Simulation summary

r²SCAN gives W at an interstitial site in monoclinic hafnia (P2_1/c, No. 14) (in the q = +4 charge state) (remark: such values missed their lab check; the ground state's spin is unsure) an initial-state shift in O 1s core-electron binding energy (ΔCEBE) from its perfect-crystal value, for a single atom 2.3 Å from the defect center of 1.52 eV, an initial-state shift in O 1s core-electron binding energy (ΔCEBE) from its perfect-crystal value, for a single atom 3.3 Å from the defect center of 0.67 eV, an initial-state shift in O 1s core-electron binding energy (ΔCEBE) from its perfect-crystal value, for a single atom 3.4 Å from the defect center of 0.74 eV and an initial-state shift in O 1s core-electron binding energy (ΔCEBE) from its perfect-crystal value, for a single atom 4.0 Å from the defect center of 1.02 eV.
r²SCAN predicts that C on the O site paired with La on the Zr site in baddeleyite (zirconium dioxide) (net charge +3, at the O lattice position having 3 Zr atoms 2.05 to 2.16 Å away) (remark: such values missed their lab check) has an initial-state shift in O 1s core-electron binding energy (ΔCEBE) from its perfect-crystal value, for a single atom 4.6 Å from the defect center of 0.70 eV, an initial-state shift in O 1s core-electron binding energy (ΔCEBE) from its perfect-crystal value, for a single atom 5.1 Å from the defect center of 0.75 eV and an initial-state shift in O 1s core-electron binding energy (ΔCEBE) from its perfect-crystal value, for a single atom 5.2 Å from the defect center of 0.70 eV.